Relaxed structures from a DFT study of Al(CH3CH(CH2)CH3)3Br adsorbed on Al-terminated D023-ZrAl3(110)

They can include metastable forms and reference structures, such as a clean host or a free molecule. Learned potentials proposed many of the starting structures, and made any amorphous part.

A slab (Al111BrC12H27Zr30), relaxed in rev-vdW-DF2 with the first 80 atoms held:
181
Lattice="16.5987 0 0 -7.5872 14.7631 0 0 0 27.5" pbc="T T F"
Al 8.299 0 6
Al 15.389 0.738 6
Al 5.881 1.476 6
Al 12.971 2.215 6
Al 3.462 2.953 6
Al 10.552 3.691 6
Al 1.044 4.429 6
Al 8.134 5.167 6
Al -1.375 5.905 6
Al 5.715 6.643 6
Al -3.794 7.382 6
Al 3.296 8.12 6
Al 10.386 8.858 6
Al 0.878 9.596 6
Al 7.968 10.334 6
Al -1.541 11.072 6
Al 5.549 11.81 6
Al -3.959 12.549 6
Al 3.131 13.287 6
Al -6.378 14.025 6
Al 3.546 0.37 7.417
Zr 10.692 1.2 7.417
Zr 1.07 1.753 7.417
Al 8.216 2.583 7.417
Al -1.292 3.323 7.417
Zr 5.854 4.153 7.417
Zr 12.831 4.705 7.417
Al 3.379 5.535 7.417
Al 10.47 6.275 7.417
Zr 1.017 7.105 7.417
Zr 7.994 7.658 7.417
Al -1.458 8.488 7.417
Al 5.633 9.228 7.417
Zr -3.82 10.058 7.417
Zr 3.157 10.611 7.417
Al 10.303 11.441 7.417
Al 0.796 12.181 7.417
Zr 7.942 13.011 7.417
Zr -1.68 13.563 7.417
Al 5.466 14.393 7.417
Al 8.299 0 8.834
Al 15.389 0.738 8.834
Al 5.881 1.476 8.834
Al 12.971 2.215 8.834
Al 3.462 2.953 8.834
Al 10.552 3.691 8.834
Al 1.044 4.429 8.834
Al 8.134 5.167 8.834
Al -1.375 5.905 8.834
Al 5.715 6.643 8.834
Al -3.794 7.382 8.834
Al 3.296 8.12 8.834
Al 10.386 8.858 8.834
Al 0.878 9.596 8.834
Al 7.968 10.334 8.834
Al -1.541 11.072 8.834
Al 5.549 11.81 8.834
Al -3.959 12.549 8.834
Al 3.131 13.287 8.834
Al -6.378 14.025 8.834
Zr 3.488 0.276 10.25
Al 10.634 1.106 10.25
Al 1.127 1.846 10.25
Zr 8.273 2.676 10.25
Zr -1.349 3.229 10.25
Al 5.797 4.059 10.25
Al 12.889 4.799 10.25
Zr 3.436 5.629 10.25
Zr 10.413 6.182 10.25
Al 0.96 7.012 10.25
Al 8.051 7.752 10.25
Zr -1.401 8.582 10.25
Zr 5.576 9.134 10.25
Al -3.877 9.964 10.25
Al 3.214 10.704 10.25
Zr 10.36 11.534 10.25
Zr 0.738 12.087 10.25
Al 7.885 12.917 10.25
Al -1.623 13.657 10.25
Zr 5.523 14.487 10.25
Al 5.887 1.475 11.617
Al 3.464 2.954 11.582
Al 1.043 4.431 11.564
Al -1.378 5.906 11.581
Al -3.794 7.383 11.582
Al 10.386 8.858 11.583
Al 7.968 10.334 11.583
Al 5.551 11.81 11.582
Al 3.132 13.284 11.582
Al 0.714 14.761 11.563
Al 15.373 0.749 11.72
Al 12.986 2.205 11.718
Al 10.535 3.699 11.717
Al 8.143 5.157 11.709
Al 5.696 6.652 11.72
Al 3.312 8.109 11.72
Al 0.863 9.607 11.718
Al -1.525 11.064 11.718
Al -3.971 12.562 11.718
Al -6.36 14.019 11.717
Zr 10.69 1.185 13.046
Zr 1.074 1.771 13.04
Zr 5.844 4.14 13.036
Zr 12.832 4.716 13.05
Zr 1.004 7.101 13.044
Zr -1.663 13.574 13.042
Zr 7.996 7.662 13.054
Zr -3.828 10.052 13.051
Zr 3.166 10.616 13.051
Zr 7.939 13.002 13.051
Al 3.53 0.333 13.425
Al 8.24 2.634 13.411
Al -1.346 3.245 13.414
Al 3.413 5.6 13.402
Al 10.414 6.19 13.432
Al -1.415 8.573 13.411
Al 5.582 9.139 13.423
Al 10.357 11.53 13.431
Al 0.751 12.094 13.41
Al 5.52 14.472 13.414
Al 1.015 4.437 14.21
Al -1.383 5.914 14.228
Al 12.801 7.383 14.23
Al 10.384 8.859 14.232
Al 7.969 10.333 14.232
Al 5.552 11.808 14.231
Al 3.14 13.283 14.231
Al 0.727 14.744 14.201
Al 3.448 2.973 14.287
Al 5.887 1.489 14.403
Al 10.537 3.682 14.54
Al 8.12 5.139 14.536
Al -3.952 12.577 14.544
Al -6.359 14.043 14.544
Al 15.391 0.749 14.557
Al 12.979 2.208 14.555
Al 5.696 6.625 14.557
Al 3.299 8.103 14.556
Al 0.868 9.598 14.554
Al -1.531 11.079 14.554
H 4.01 3.825 16.312
H 1.507 4.264 16.27
H 3.062 2.255 16.437
Br 6.162 1.291 16.918
C 3.299 3.226 16.928
C 2.038 4.017 17.245
H 5.649 5.235 17.249
H 8.124 5.521 17.154
H 3.083 0.174 17.256
H 3.065 5.943 17.283
H 7.69 3.792 17.375
H 0.775 2.263 17.525
C 7.657 4.788 17.841
C 2.335 5.373 17.881
H -4.959 13.343 17.898
C 1.019 3.205 18.042
H 1.418 5.977 17.964
H 6.672 7.348 18.056
H 0.086 3.773 18.179
C 6.229 5.205 18.2
C -4.817 14.403 18.168
Al 4.565 2.645 18.425
H 1.788 0.04 18.475
H 8.29 4.758 18.744
C 6.223 6.63 18.764
H 2.752 5.249 18.893
H -2.82 14.192 18.905
H 1.413 2.95 19.038
H 5.198 6.966 18.983
C 5.588 4.183 19.162
C -3.79 14.555 19.294
C 3.973 1.26 19.724
H 6.798 6.674 19.703
H 4.843 4.704 19.797
H 6.354 3.823 19.874
H 3.017 1.609 20.168
H -4.255 12.605 20.183
C -4.177 13.664 20.479
H 4.698 1.299 20.56
H -5.153 13.972 20.89
H -3.436 13.738 21.289

A slab (Al111BrC12H27Zr30), relaxed in rev-vdW-DF2 with the first 80 atoms held:
181
Lattice="16.5987 0 0 -7.5872 14.7631 0 0 0 27.5" pbc="T T F"
Al 8.299 0 6
Al 15.389 0.738 6
Al 5.881 1.476 6
Al 12.971 2.215 6
Al 3.462 2.953 6
Al 10.552 3.691 6
Al 1.044 4.429 6
Al 8.134 5.167 6
Al -1.375 5.905 6
Al 5.715 6.643 6
Al -3.794 7.382 6
Al 3.296 8.12 6
Al 10.386 8.858 6
Al 0.878 9.596 6
Al 7.968 10.334 6
Al -1.541 11.072 6
Al 5.549 11.81 6
Al -3.959 12.549 6
Al 3.131 13.287 6
Al -6.378 14.025 6
Al 3.546 0.37 7.417
Zr 10.692 1.2 7.417
Zr 1.07 1.753 7.417
Al 8.216 2.583 7.417
Al -1.292 3.323 7.417
Zr 5.854 4.153 7.417
Zr 12.831 4.705 7.417
Al 3.379 5.535 7.417
Al 10.47 6.275 7.417
Zr 1.017 7.105 7.417
Zr 7.994 7.658 7.417
Al -1.458 8.488 7.417
Al 5.633 9.228 7.417
Zr -3.82 10.058 7.417
Zr 3.157 10.611 7.417
Al 10.303 11.441 7.417
Al 0.796 12.181 7.417
Zr 7.942 13.011 7.417
Zr -1.68 13.563 7.417
Al 5.466 14.393 7.417
Al 8.299 0 8.834
Al 15.389 0.738 8.834
Al 5.881 1.476 8.834
Al 12.971 2.215 8.834
Al 3.462 2.953 8.834
Al 10.552 3.691 8.834
Al 1.044 4.429 8.834
Al 8.134 5.167 8.834
Al -1.375 5.905 8.834
Al 5.715 6.643 8.834
Al -3.794 7.382 8.834
Al 3.296 8.12 8.834
Al 10.386 8.858 8.834
Al 0.878 9.596 8.834
Al 7.968 10.334 8.834
Al -1.541 11.072 8.834
Al 5.549 11.81 8.834
Al -3.959 12.549 8.834
Al 3.131 13.287 8.834
Al -6.378 14.025 8.834
Zr 3.488 0.276 10.25
Al 10.634 1.106 10.25
Al 1.127 1.846 10.25
Zr 8.273 2.676 10.25
Zr -1.349 3.229 10.25
Al 5.797 4.059 10.25
Al 12.889 4.799 10.25
Zr 3.436 5.629 10.25
Zr 10.413 6.182 10.25
Al 0.96 7.012 10.25
Al 8.051 7.752 10.25
Zr -1.401 8.582 10.25
Zr 5.576 9.134 10.25
Al -3.877 9.964 10.25
Al 3.214 10.704 10.25
Zr 10.36 11.534 10.25
Zr 0.738 12.087 10.25
Al 7.885 12.917 10.25
Al -1.623 13.657 10.25
Zr 5.523 14.487 10.25
Al 8.303 0.004 11.583
Al 5.881 1.476 11.579
Al 3.461 2.948 11.584
Al 1.043 4.427 11.577
Al -1.377 5.906 11.583
Al 12.803 7.377 11.584
Al 10.387 8.858 11.58
Al 7.971 10.337 11.584
Al 5.551 11.812 11.585
Al 3.131 13.288 11.586
Al 15.372 0.749 11.724
Al 12.989 2.204 11.725
Al 10.54 3.698 11.722
Al 8.158 5.152 11.722
Al 5.715 6.644 11.695
Al 3.308 8.112 11.699
Al 0.861 9.606 11.704
Al -1.544 11.075 11.685
Al -3.984 12.564 11.72
Al -6.365 14.017 11.721
Zr 5.854 4.13 13.044
Zr 1.019 7.106 13.043
Zr 8.013 7.668 13.043
Zr -3.839 10.045 13.042
Zr 3.158 10.609 13.043
Zr -1.677 13.586 13.043
Zr 10.688 1.186 13.056
Zr 1.075 1.766 13.053
Zr 12.842 4.715 13.054
Zr 7.933 13.001 13.054
Al 3.497 0.299 13.407
Al 8.266 2.653 13.41
Al -1.335 3.251 13.425
Al 3.443 5.631 13.435
Al 10.431 6.199 13.408
Al -1.386 8.6 13.426
Al 5.575 9.126 13.431
Al 10.344 11.517 13.408
Al 0.729 12.063 13.427
Al 5.51 14.464 13.421
Al 5.881 1.476 14.233
Al 3.461 2.961 14.232
Al 1.053 4.447 14.222
Al -1.363 5.926 14.23
Al -3.78 7.384 14.232
Al 10.386 8.858 14.233
Al 7.959 10.331 14.232
Al 5.537 11.795 14.234
Al 3.119 13.265 14.236
Al 0.716 14.749 14.231
Al 5.761 6.617 14.495
Al -1.6 11.108 14.478
Al 15.378 0.746 14.56
Al 12.986 2.206 14.56
Al 10.543 3.697 14.556
Al 8.155 5.156 14.553
Al 3.301 8.114 14.568
Al 0.899 9.578 14.635
Al -3.982 12.563 14.552
Al -6.37 14.021 14.554
H 5.259 6.913 16.649
H 2.828 7.24 16.584
H 3.511 8.955 16.558
H 0.703 4.314 16.971
H 0.221 6.774 17.026
H 5.862 9.311 16.997
C 3.434 7.999 17.128
Br 0.444 9.878 17.076
H -1.594 5.128 17.444
H 2.15 5.245 17.436
H 3.289 11.131 17.441
C 4.815 7.471 17.526
C 1.129 4.974 17.749
C 5.788 8.605 17.841
C 0.245 6.201 17.979
H 6.796 8.212 18.045
H 3.529 12.769 18.084
C -1.195 5.758 18.26
C 3.569 11.698 18.344
H 4.085 5.608 18.419
H -1.861 6.628 18.371
Al 2.095 8.524 18.583
H 4.618 11.455 18.585
H 1.21 4.373 18.67
C 4.752 6.448 18.663
H 5.455 9.169 18.725
H 5.751 6.04 18.875
C 0.806 7.103 19.101
H -1.247 5.172 19.192
H 1.621 11.647 19.227
C 2.652 11.384 19.53
H 4.38 6.918 19.59
H -0.029 7.66 19.57
H 1.212 6.469 19.913
C 2.671 9.889 19.91
H 3.694 9.628 20.25
H 2.966 13.34 20.469
C 3.021 12.27 20.725
H 2.033 9.746 20.803
H 4.05 12.055 21.06
H 2.349 12.088 21.576

A slab (Al111BrC12H27Zr30), relaxed in rev-vdW-DF2 with the first 80 atoms held:
181
Lattice="16.5987 0 0 -7.5872 14.7631 0 0 0 27.5" pbc="T T F"
Al 8.299 0 6
Al 15.389 0.738 6
Al 5.881 1.476 6
Al 12.971 2.215 6
Al 3.462 2.953 6
Al 10.552 3.691 6
Al 1.044 4.429 6
Al 8.134 5.167 6
Al -1.375 5.905 6
Al 5.715 6.643 6
Al -3.794 7.382 6
Al 3.296 8.12 6
Al 10.386 8.858 6
Al 0.878 9.596 6
Al 7.968 10.334 6
Al -1.541 11.072 6
Al 5.549 11.81 6
Al -3.959 12.549 6
Al 3.131 13.287 6
Al -6.378 14.025 6
Al 3.546 0.37 7.417
Zr 10.692 1.2 7.417
Zr 1.07 1.753 7.417
Al 8.216 2.583 7.417
Al -1.292 3.323 7.417
Zr 5.854 4.153 7.417
Zr 12.831 4.705 7.417
Al 3.379 5.535 7.417
Al 10.47 6.275 7.417
Zr 1.017 7.105 7.417
Zr 7.994 7.658 7.417
Al -1.458 8.488 7.417
Al 5.633 9.228 7.417
Zr -3.82 10.058 7.417
Zr 3.157 10.611 7.417
Al 10.303 11.441 7.417
Al 0.796 12.181 7.417
Zr 7.942 13.011 7.417
Zr -1.68 13.563 7.417
Al 5.466 14.393 7.417
Al 8.299 0 8.834
Al 15.389 0.738 8.834
Al 5.881 1.476 8.834
Al 12.971 2.215 8.834
Al 3.462 2.953 8.834
Al 10.552 3.691 8.834
Al 1.044 4.429 8.834
Al 8.134 5.167 8.834
Al -1.375 5.905 8.834
Al 5.715 6.643 8.834
Al -3.794 7.382 8.834
Al 3.296 8.12 8.834
Al 10.386 8.858 8.834
Al 0.878 9.596 8.834
Al 7.968 10.334 8.834
Al -1.541 11.072 8.834
Al 5.549 11.81 8.834
Al -3.959 12.549 8.834
Al 3.131 13.287 8.834
Al -6.378 14.025 8.834
Zr 3.488 0.276 10.25
Al 10.634 1.106 10.25
Al 1.127 1.846 10.25
Zr 8.273 2.676 10.25
Zr -1.349 3.229 10.25
Al 5.797 4.059 10.25
Al 12.889 4.799 10.25
Zr 3.436 5.629 10.25
Zr 10.413 6.182 10.25
Al 0.96 7.012 10.25
Al 8.051 7.752 10.25
Zr -1.401 8.582 10.25
Zr 5.576 9.134 10.25
Al -3.877 9.964 10.25
Al 3.214 10.704 10.25
Zr 10.36 11.534 10.25
Zr 0.738 12.087 10.25
Al 7.885 12.917 10.25
Al -1.623 13.657 10.25
Zr 5.523 14.487 10.25
Al 8.296 0.001 11.561
Al 5.878 1.48 11.581
Al 3.461 2.954 11.582
Al 1.043 4.43 11.583
Al -1.375 5.906 11.583
Al -3.793 7.381 11.582
Al 10.389 8.858 11.582
Al 7.97 10.332 11.562
Al 5.552 11.805 11.618
Al 3.13 13.284 11.581
Al 15.375 0.742 11.711
Al 12.985 2.202 11.717
Al 10.535 3.701 11.719
Al 8.148 5.159 11.719
Al 5.698 6.657 11.721
Al 3.313 8.114 11.72
Al 0.863 9.608 11.719
Al -1.524 11.064 11.721
Al -3.975 12.557 11.717
Al -6.362 14.015 11.718
Zr 10.677 1.19 13.034
Zr 8.004 7.666 13.048
Zr 3.162 10.628 13.038
Zr 7.94 12.991 13.039
Zr -1.682 13.578 13.046
Zr 1.071 1.762 13.051
Zr 5.844 4.15 13.051
Zr 12.838 4.712 13.051
Zr 1.014 7.101 13.054
Zr -3.821 10.047 13.051
Al 3.49 0.293 13.411
Al 8.26 2.669 13.413
Al -1.348 3.232 13.44
Al 3.428 5.626 13.423
Al 10.424 6.192 13.413
Al -1.405 8.571 13.42
Al 5.597 9.188 13.404
Al 10.36 11.52 13.409
Al 0.753 12.121 13.414
Al 5.491 14.424 13.425
Al 8.278 0.025 14.204
Al 5.869 1.481 14.228
Al 3.458 2.956 14.231
Al 1.041 4.431 14.232
Al -1.375 5.904 14.232
Al -3.791 7.38 14.232
Al 10.392 8.853 14.231
Al 7.991 10.332 14.202
Al 3.106 13.294 14.284
Al 5.542 11.802 14.406
Al 15.371 0.715 14.535
Al 12.957 2.188 14.543
Al 10.542 3.685 14.557
Al 8.142 5.165 14.557
Al 5.709 6.667 14.555
Al 3.319 8.143 14.554
Al 0.882 9.617 14.554
Al -1.527 11.076 14.558
Al -3.967 12.556 14.553
Al -6.379 14.013 14.551
H 3.624 14.104 16.327
H 1.152 14.584 16.262
H 2.679 12.529 16.407
Br 5.788 11.568 16.919
C 2.908 13.488 16.923
H 12.927 0.618 17.194
H 15.391 0.946 17.183
C 1.643 14.275 17.238
H 2.486 10.504 17.283
H 10.269 1.422 17.402
H 0.353 12.522 17.389
H 7.404 13.987 17.486
C 14.914 0.242 17.895
H 13.868 2.784 17.947
H 2.047 8.896 17.906
C 9.521 0.829 17.954
H 8.606 1.434 18.049
C 0.589 13.435 17.958
H -0.343 14.006 18.088
C 13.463 0.641 18.171
C 2.224 9.945 18.197
Al 4.16 12.89 18.422
H 1.272 10.35 18.58
C 13.404 2.089 18.668
H 15.508 0.282 18.823
H 12.364 2.413 18.829
H 4.26 9.673 18.802
H 9.915 0.649 18.967
H 0.945 13.129 18.955
C 5.212 14.412 19.152
C 3.324 10.047 19.258
H 13.939 2.189 19.627
C 3.558 11.5 19.711
H 12.069 0.195 19.782
H 5.97 14.04 19.867
H 2.864 8.087 20.128
H 2.629 11.87 20.195
C 2.99 9.135 20.444
H 4.312 11.5 20.522
H 2.051 9.458 20.925
H 3.783 9.169 21.206

A slab (Al111BrC12H27Zr30), relaxed in rev-vdW-DF2 with the first 80 atoms held:
181
Lattice="16.5987 0 0 -7.5872 14.7631 0 0 0 27.5" pbc="T T F"
Al 8.299 0 6
Al 15.389 0.738 6
Al 5.881 1.476 6
Al 12.971 2.215 6
Al 3.462 2.953 6
Al 10.552 3.691 6
Al 1.044 4.429 6
Al 8.134 5.167 6
Al -1.375 5.905 6
Al 5.715 6.643 6
Al -3.794 7.382 6
Al 3.296 8.12 6
Al 10.386 8.858 6
Al 0.878 9.596 6
Al 7.968 10.334 6
Al -1.541 11.072 6
Al 5.549 11.81 6
Al -3.959 12.549 6
Al 3.131 13.287 6
Al -6.378 14.025 6
Al 3.546 0.37 7.417
Zr 10.692 1.2 7.417
Zr 1.07 1.753 7.417
Al 8.216 2.583 7.417
Al -1.292 3.323 7.417
Zr 5.854 4.153 7.417
Zr 12.831 4.705 7.417
Al 3.379 5.535 7.417
Al 10.47 6.275 7.417
Zr 1.017 7.105 7.417
Zr 7.994 7.658 7.417
Al -1.458 8.488 7.417
Al 5.633 9.228 7.417
Zr -3.82 10.058 7.417
Zr 3.157 10.611 7.417
Al 10.303 11.441 7.417
Al 0.796 12.181 7.417
Zr 7.942 13.011 7.417
Zr -1.68 13.563 7.417
Al 5.466 14.393 7.417
Al 8.299 0 8.834
Al 15.389 0.738 8.834
Al 5.881 1.476 8.834
Al 12.971 2.215 8.834
Al 3.462 2.953 8.834
Al 10.552 3.691 8.834
Al 1.044 4.429 8.834
Al 8.134 5.167 8.834
Al -1.375 5.905 8.834
Al 5.715 6.643 8.834
Al -3.794 7.382 8.834
Al 3.296 8.12 8.834
Al 10.386 8.858 8.834
Al 0.878 9.596 8.834
Al 7.968 10.334 8.834
Al -1.541 11.072 8.834
Al 5.549 11.81 8.834
Al -3.959 12.549 8.834
Al 3.131 13.287 8.834
Al -6.378 14.025 8.834
Zr 3.488 0.276 10.25
Al 10.634 1.106 10.25
Al 1.127 1.846 10.25
Zr 8.273 2.676 10.25
Zr -1.349 3.229 10.25
Al 5.797 4.059 10.25
Al 12.889 4.799 10.25
Zr 3.436 5.629 10.25
Zr 10.413 6.182 10.25
Al 0.96 7.012 10.25
Al 8.051 7.752 10.25
Zr -1.401 8.582 10.25
Zr 5.576 9.134 10.25
Al -3.877 9.964 10.25
Al 3.214 10.704 10.25
Zr 10.36 11.534 10.25
Zr 0.738 12.087 10.25
Al 7.885 12.917 10.25
Al -1.623 13.657 10.25
Zr 5.523 14.487 10.25
Al 8.302 0.004 11.583
Al 5.881 1.476 11.58
Al 3.461 2.949 11.585
Al 1.043 4.427 11.585
Al -1.377 5.905 11.577
Al 12.802 7.378 11.582
Al 10.386 8.858 11.579
Al 7.97 10.338 11.584
Al 5.55 11.813 11.586
Al 3.13 13.288 11.586
Al 15.372 0.749 11.725
Al 12.989 2.204 11.725
Al 10.54 3.698 11.722
Al 8.158 5.152 11.722
Al 5.715 6.644 11.692
Al 3.307 8.114 11.697
Al 0.86 9.608 11.703
Al -1.544 11.075 11.687
Al -3.985 12.564 11.72
Al -6.366 14.018 11.722
Zr 5.854 4.13 13.042
Zr 1.015 7.106 13.037
Zr 8.012 7.669 13.044
Zr -3.84 10.045 13.042
Zr 3.156 10.609 13.046
Zr -1.677 13.586 13.043
Zr 10.688 1.187 13.055
Zr 1.075 1.767 13.055
Zr 12.841 4.716 13.053
Zr 7.932 13.001 13.055
Al 3.497 0.301 13.408
Al 8.266 2.654 13.409
Al -1.334 3.254 13.426
Al 3.442 5.634 13.421
Al 10.429 6.199 13.408
Al -1.389 8.599 13.427
Al 5.573 9.126 13.44
Al 10.343 11.518 13.409
Al 0.728 12.064 13.431
Al 5.51 14.465 13.421
Al 5.881 1.478 14.233
Al 3.461 2.965 14.236
Al 1.053 4.451 14.234
Al -1.363 5.928 14.226
Al -3.783 7.384 14.227
Al 10.385 8.858 14.233
Al 7.957 10.332 14.234
Al 5.537 11.796 14.234
Al 3.119 13.267 14.235
Al 0.716 14.75 14.231
Al 5.759 6.613 14.492
Al -1.6 11.106 14.479
Al 15.376 0.748 14.56
Al 12.986 2.208 14.559
Al 10.544 3.698 14.555
Al 8.153 5.155 14.553
Al 3.292 8.117 14.56
Al 0.896 9.578 14.632
Al -3.983 12.564 14.552
Al -6.369 14.021 14.555
H 5.171 6.827 16.539
H 2.684 7.282 16.49
H 3.61 8.874 16.647
H -1.408 5.612 16.9
C 3.369 7.896 17.121
Br 0.454 9.865 17.087
H 1.043 5.93 17.204
H -1.024 7.335 17.215
H 3.435 10.958 17.43
C 4.628 7.118 17.494
H 3.597 5.196 17.595
C -1.011 6.324 17.65
H 5.879 8.888 17.733
H -0.004 3.773 17.826
C 0.391 5.911 18.105
H 3.889 12.536 18.103
C 4.313 5.792 18.184
H 5.227 5.194 18.317
C 5.63 7.963 18.276
C 3.761 11.469 18.35
H 6.562 7.404 18.447
H -1.714 6.312 18.501
C 0.371 4.462 18.603
Al 2.031 8.445 18.575
H 4.752 11.07 18.628
H 1.379 4.127 18.894
H 1.779 11.645 19.135
H 3.872 5.963 19.179
C 0.941 6.892 19.166
H 5.22 8.25 19.257
H -0.282 4.366 19.485
C 2.76 11.283 19.495
H 0.112 7.231 19.816
H 1.618 6.34 19.85
C 2.603 9.806 19.906
H 3.565 9.462 20.341
H 3.228 13.219 20.414
H 1.882 9.749 20.745
C 3.163 12.154 20.691
H 4.148 11.845 21.078
H 2.438 12.059 21.512

A slab (Al110Zr30), relaxed in rev-vdW-DF2 with the first 80 atoms held:
140
Lattice="16.5987 0 0 -7.5872 14.7631 0 0 0 22.5" pbc="T T F"
Al 8.299 0 6
Al 15.389 0.738 6
Al 5.881 1.476 6
Al 12.971 2.215 6
Al 3.462 2.953 6
Al 10.552 3.691 6
Al 1.044 4.429 6
Al 8.134 5.167 6
Al -1.375 5.905 6
Al 5.715 6.643 6
Al -3.794 7.382 6
Al 3.296 8.12 6
Al 10.386 8.858 6
Al 0.878 9.596 6
Al 7.968 10.334 6
Al -1.541 11.072 6
Al 5.549 11.81 6
Al -3.959 12.549 6
Al 3.131 13.287 6
Al -6.378 14.025 6
Al 3.546 0.37 7.417
Zr 10.692 1.2 7.417
Zr 1.07 1.753 7.417
Al 8.216 2.583 7.417
Al -1.292 3.323 7.417
Zr 5.854 4.153 7.417
Zr 12.831 4.705 7.417
Al 3.379 5.535 7.417
Al 10.47 6.275 7.417
Zr 1.017 7.105 7.417
Zr 7.994 7.658 7.417
Al -1.458 8.488 7.417
Al 5.633 9.228 7.417
Zr -3.82 10.058 7.417
Zr 3.157 10.611 7.417
Al 10.303 11.441 7.417
Al 0.796 12.181 7.417
Zr 7.942 13.011 7.417
Zr -1.68 13.563 7.417
Al 5.466 14.393 7.417
Al 8.299 0 8.834
Al 15.389 0.738 8.834
Al 5.881 1.476 8.834
Al 12.971 2.215 8.834
Al 3.462 2.953 8.834
Al 10.552 3.691 8.834
Al 1.044 4.429 8.834
Al 8.134 5.167 8.834
Al -1.375 5.905 8.834
Al 5.715 6.643 8.834
Al -3.794 7.382 8.834
Al 3.296 8.12 8.834
Al 10.386 8.858 8.834
Al 0.878 9.596 8.834
Al 7.968 10.334 8.834
Al -1.541 11.072 8.834
Al 5.549 11.81 8.834
Al -3.959 12.549 8.834
Al 3.131 13.287 8.834
Al -6.378 14.025 8.834
Zr 3.488 0.276 10.25
Al 10.634 1.106 10.25
Al 1.127 1.846 10.25
Zr 8.273 2.676 10.25
Zr -1.349 3.229 10.25
Al 5.797 4.059 10.25
Al 12.889 4.799 10.25
Zr 3.436 5.629 10.25
Zr 10.413 6.182 10.25
Al 0.96 7.012 10.25
Al 8.051 7.752 10.25
Zr -1.401 8.582 10.25
Zr 5.576 9.134 10.25
Al -3.877 9.964 10.25
Al 3.214 10.704 10.25
Zr 10.36 11.534 10.25
Zr 0.738 12.087 10.25
Al 7.885 12.917 10.25
Al -1.623 13.657 10.25
Zr 5.523 14.487 10.25
Al 8.298 0.001 11.582
Al 5.88 1.477 11.582
Al 3.462 2.952 11.582
Al 1.043 4.429 11.583
Al -1.377 5.906 11.583
Al -3.796 7.383 11.582
Al 10.385 8.859 11.582
Al 7.967 10.335 11.582
Al 5.548 11.81 11.582
Al 3.13 13.286 11.582
Al 15.373 0.748 11.72
Al 12.985 2.205 11.719
Al 10.536 3.7 11.72
Al 8.149 5.158 11.72
Al 5.699 6.654 11.72
Al 3.312 8.111 11.72
Al 0.861 9.606 11.72
Al -1.525 11.063 11.72
Al -3.975 12.559 11.72
Al -6.362 14.016 11.72
Zr 10.684 1.189 13.051
Zr 1.074 1.763 13.051
Zr 5.847 4.143 13.051
Zr 12.837 4.715 13.051
Zr 1.011 7.095 13.051
Zr 8 7.669 13.051
Zr -3.826 10.048 13.051
Zr 3.162 10.621 13.051
Zr 7.935 13 13.051
Zr -1.674 13.575 13.052
Al 3.496 0.291 13.413
Al 8.263 2.662 13.409
Al -1.34 3.245 13.405
Al 3.426 5.615 13.409
Al 10.422 6.197 13.409
Al -1.411 8.566 13.409
Al 5.584 9.149 13.41
Al 10.35 11.517 13.405
Al 0.747 12.102 13.409
Al 5.513 14.472 13.41
Al 8.299 0 14.231
Al 5.88 1.477 14.231
Al 3.461 2.955 14.23
Al 1.042 4.429 14.232
Al -1.375 5.904 14.232
Al -3.793 7.381 14.23
Al 10.387 8.858 14.231
Al 7.968 10.334 14.231
Al 5.549 11.81 14.231
Al 3.13 13.287 14.23
Al 15.378 0.746 14.554
Al 12.981 2.208 14.553
Al 10.543 3.697 14.554
Al 8.144 5.161 14.555
Al 5.705 6.65 14.554
Al 3.305 8.114 14.556
Al 0.867 9.603 14.555
Al -1.532 11.066 14.555
Al -3.971 12.553 14.555
Al -6.37 14.017 14.555
